Calculated properties

Ba2ZnIn [Fm-3m], (110) surface, 14.5 Å film by DFT (PBEsol) → surface energy σ 0.50 J m⁻²
NaICl2 [R-3m], Te substituting for I, 1 in 7 by PBEsol+D3(BJ) → calculated occupied-unoccupied gap 0.000 eV
Rb2ReI6 [Fm-3m], (111) surface, 6.5 Å film by HSE12 (remark: not the ground state) → IP 6.39 eV
CuAgSi$_{4}$P$_{6}$ [Cm, no. 8] by vdW-DF-C09 → cell volume per atom 18.8 Å³/atom
ordered PtS$_{0.5}$SeTe$_{0.5}$ [P2$_{1}$, no. 4] by HSE12+SOC → calculated lowest direct bandgap 2.021 eV
Cs8K2Cu2O4TeS [I4/mmm] by DFT (PBEsol) → energy of mixing ΔE$_{mix}$ (reference states: Cs$_{4}$KCuO$_{2}$Te and Cs$_{4}$KCuO$_{2}$S, both in space group P4/mmm) -0.803 meV/atom
YIrZn [P31m] by r2SCAN meta-GGA → a-axis length 7.078 Å, length of lattice vector c 3.916 Å
ordered W$_{0.5}$Mo$_{0.5}$S$_{0.5}$Se$_{1.5}$ [P2$_{1}$/m, no. 11], neutral sulfur antisite on the tungsten site (SW), cell size N$_{atoms}$ = 24 by r2SCAN meta-GGA → calculated occupied-unoccupied gap 0.000 eV
TaCuZn$_{2}$ [P4/mmm, no. 123], (1 1 0) surface, 3.9 Å thick by r2SCAN meta-GGA → surface energy σ 1.76 J m⁻²
Hf3Fe2In3 [P31m], Ga substituting for In, 1 in 9 by r2SCAN meta-GGA → mean density of states in a window of roughly ±0.4 eV centred on E$_{F}$ 0.704 states/eV per atom
Rb$_{2}$BaO$_{2}$ [C2/m, no. 12], lanthanum substituting for barium (LaBa), 1 in every 7 substituted by r2SCAN meta-GGA (remark: doubtful) → net magnetic moment of the simulation cell (spin only) 0.000 Bohr magnetons, largest local spin magnetic moment μ$_{spin}$ 0.002 Bohr magnetons
ordered Ta$_{0.5}$Nb$_{0.5}$Co$_{2}$ [P$\bar{6}$m2, no. 187] by r2SCAN meta-GGA → a-axis length 4.783 Å, length of lattice vector c 7.867 Å
Ag5In [R3m], Hg substituting for In, 1 in 4 by r2SCAN+rVV10+SOC (remark: doubtful) → mean density of states in a window of roughly ±0.4 eV centred on E$_{F}$ 0.267 states/eV per atom
ZrTaIr2 [P4/mmm], (110) surface, 4.2 Å film by r2SCAN meta-GGA → work function 4.07 eV
Sc$_{2}$InN [Cmcm, no. 63], (0 0 1) surface, 6.7 Å thick by MS1 → work function 3.31 eV
MgIn2SnO6 [R3], neutral Mg-on-In antisite (site 2 of 2), 40-atom cell by r2SCAN meta-GGA → net magnetic moment of the simulation cell (spin only) 1 Bohr magnetons, largest local spin magnetic moment μ$_{spin}$ 0.079 Bohr magnetons
IrCo [P$\bar{6}$m2, no. 187], (11$\bar{2}$0) surface, 7.9 Å thick by HISS → magnetic moment 1.50 μB per atom
ordered Cu$_{2}$ZnSi$_{0.5}$Ge$_{0.5}$S$_{4}$ [Amm2, no. 38] by HLE16 → electron band mass 0.43 m_e
A15 Nb$_{3}$Al [Pm$\bar{3}$n, no. 223], iridium substituting for niobium (IrNb), 1 in every 24 substituted by OFR2 → mean density of states in a window of roughly ±0.4 eV centred on E$_{F}$ 1.124 states/eV per atom
ordered W$_{0.4}$Mo$_{0.6}$S$_{1.8}$Se$_{0.2}$, nitrogen substituting for sulfur (NS) (site 8 of 9) in a sheet, x_N = 11.1% by r2SCAN+D3(BJ)-ATM (remark: doubtful) → work function 5.87 eV
alpha-AgGaO$_{2}$, palladium substituting for gallium (PdGa), 1 in every 7 substituted by r2SCAN meta-GGA → a-axis length 3.012 Å, length of lattice vector c 18.68 Å, average distance from the impurity site to the 6 nearest atoms 2.088 Å, volume change per atom 1.673 %
ordered BeSiAs$_{1.5}$P$_{0.5}$ [Pm, no. 6] by DFT (PBEsol) → Voigt–Reuss–Hill shear modulus 57.85 GPa, VRH Young's modulus 140.5 GPa, highest zone-center phonon frequency of the computed cell 595.3 cm^-1, energy of mixing ΔE$_{mix}$ (reference states: BeSiP$_{2}$ and BeSiAs$_{2}$, both in space group Pmn21) 2.084 meV/atom, ν (Hill average) 0.214, v$_{L}$ (polycrystal) 6.524 km/s
CrNbCN [R3m, no. 160], (11$\bar{2}$0) surface, 9.2 Å thick by r2SCAN meta-GGA (remark: doubtful) → work function 3.99 eV
Ti3Se2 [I4/mmm] by rVV10 → elastic constant C$_{33}$ 56.44 GPa, elastic constant C$_{44}$ 17.22 GPa, ν (Hill average) 0.234
trigonal SnHfTe4 [P3m1, no. 156], Al-on-Sn substitution, 1 out of 4 by rev-vdW-DF2 → mean density of states in a window of roughly ±0.4 eV centred on E$_{F}$ 0.423 states/eV per atom
CaCu3Sn4O12 [Im-3], N substituting for O, 1 in 24 by r2SCAN meta-GGA → net magnetic moment of the simulation cell (spin only) 5 Bohr magnetons, largest local spin magnetic moment μ$_{spin}$ 0.680 Bohr magnetons
Zn$_{3}$S$_{2}$Te [P6$_{3}$mc, no. 186], (10$\bar{1}$0) surface, 6.8 Å thick by optPBE-vdW → conduction band minimum below the vacuum level 4.24 eV
Na2CuF4 [P21/c], (010) surface, 4.6 Å film by DFT-LDA → conduction band minimum below the vacuum level 4.83 eV
Na$_{4}$Ag$_{2}$SbBi [Amm2, no. 38], neutral bismuth antisite on the sodium site (BiNa) (site 2 of 2), cell size N$_{atoms}$ = 32 by r2SCAN meta-GGA → average outward movement of the atoms coordinating the defect site 0.005 Å, largest host-atom relaxation distance 0.151 Å
Ni$_{8}$Ge [I4/mmm, no. 139], neutral vacancy on the nickel sublattice (VNi) (next to 2 Ge and 10 Ni), 27-atom host supercell, Ge-rich regime by PET-OMat-S (machine-learned potential) → ΔE$_{f}$ 1.02 eV
Pd$_{3}$PtGe$_{2}$ [C2/c, no. 15], (0 0 1) surface, 3.8 Å thick by HSE06 hybrid DFT → calculated band gap 0.00 eV
TlMnAlF$_{6}$ [P312, no. 149], neutral oxygen interstitial (O$_\text{i}$), 27-atom cell, chemical potentials of the pure elements by DFT (PBEsol) → ΔE$_{f}$ 0.13 eV